beta-Si3N4 [P63/m], P on N's site, charge +1, spin 1/2, on the N site with 3 Si at a mean 1.73 Å, about C3h symmetry, nucleus: N with 3 Si at 1.71 to 1.74 Å, 2.99 Å from the atom with the most spin, mean of 6 alike; PBEsol on HSE06 geometries (remark: this charge is never the stable one); isotropic ¹⁴N hyperfine coupling a 1.36 MHz; axial ¹⁴N hyperfine coupling b (A∥ = a + 2b) 0.77 MHz; quadrupole coupling eQVzz/h of ¹⁴N -2.00 MHz; net spin on the atom (in its Voronoi cell) 0.013 electrons